DFT results

| crystal | symmetry | system | theory | result |
|---|---|---|---|---|
| ScAl3Te6 | No. 146 | - | CAM-B3LYP | calculated VBM–CBM gap 3.1 eV |
| Y2VAsO8 | No. 119 | - | rSCAN | electron effective mass 2.14 m_0 |
| NiCuZnAl | P4mm | (110) surface, 4.1 Å film | HISS | calculated VBM–CBM gap 0.0 eV |
| (1 1 0)-oriented Sr3Ca4Zn surface | No. 123 | 11.0 Å thick | HSE06 | density of states within about 0.2 eV of the Fermi energy 0.989 states/eV per atom |